{"formula": "NbRu3Ge2 (110)", "sg": "No. 123", "case": "10.6 Å thick film", "xc": "HSE06", "E_vac − E_F [eV]": 4.47}
{"formula": "double perovskite La2NiRuO6 (010)", "case": "11.3 Å thick film", "xc": "HISS", "total magnetic moment per atom [μ_B/atom]": 0.40}
{"formula": "In5N3P2", "sg": "No. 160", "xc": "HSE06", "remark": "doubtful: it includes the strain energy of another functional's geometry", "enthalpy of formation [eV atom⁻¹]": 0.10}
{"formula": "Ru2Al3", "sg": "No. 139", "case": "Cu_Ru, 1 of 10 replaced", "xc": "r2SCAN", "substitutional energy [eV]": 1.37}
{"formula": "Sc4InGaN2", "sg": "No. 187", "xc": "PBEsol", "volume [Å³ per atom]": 16.1}
{"formula": "orthorhombic perovskite yttrium indate", "case": "Ga_In, 1 of 8 replaced", "xc": "r2SCAN", "substitutional energy [eV]": -0.58}
{"formula": "NbPd (100)", "sg": "No. 12", "case": "4.5 Å thick film", "xc": "r2SCAN", "E_vac − E_F [eV]": 4.29}
{"formula": "Ta4TiC5", "sg": "No. 166", "case": "vanadium substitutional on Ta (site 2 of 2), 1 of 16 replaced", "xc": "N12", "remark": "doubtful: it includes the strain energy of another functional's geometry", "substitutional energy [eV]": 0.62}
{"formula": "TaRh4Al5", "sg": "No. 123", "xc": "PBEsol+DMFT", "maximum long-time d-shell magnetic moment in the paramagnetic phase [μB]": 0.041, "maximum instantaneous local moment of a d shell [μB]": 1.114}
{"formula": "NaLi4NBr2", "sg": "No. 166", "xc": "MGGAC", "effective mass of electrons [m_0]": 0.39}
{"formula": "Ba8S7O", "sg": "No. 164", "xc": "HSE06", "volume [Å³ per atom]": 30.8}
{"formula": "LaRuNAs", "sg": "P4/nmm", "case": "(100) surface, 6.1 Å film", "xc": "PBEsol", "E_vac − E_F [eV]": 3.53}
{"formula": "Nb4ZnSi", "sg": "P4/mcc", "case": "Al substituting for Si, 1 in 4", "xc": "HSE06", "near-Fermi-level density of states (DOS, window half-width ≈ 0.4 eV) [states/eV per atom]": 0.532}
{"formula": "SnPt3S2Se6", "sg": "No. 6", "case": "2D form, 1-layer", "xc": "MS-B86bl", "computed min. direct gap [eV]": 1.296}
{"formula": "MgTl2Cl4 (100)", "sg": "No. 12", "case": "11.6 Å thick film", "xc": "HSE06", "ionization energy [eV]": 6.96}
{"formula": "La2GaN3", "sg": "C2/c", "case": "(001) surface, 5.9 Å film", "xc": "HSE06", "mean nearest-neighbour (NN) spacing [Å]": 2.071, "slab thickness between the outermost nuclei [Å]": 4.851, "minimum nearest-neighbour distance [Å]": 1.920}